Computed values

We ran r2SCAN+rVV10 on InZn2LiTe4 [I-42m, no. 121] and found that its mass per unit volume is 5.26 g/cc, its energy relative to competing phases is 9 meV atom⁻¹ and its cohesive energy of the solid is 2.84 eV per atom.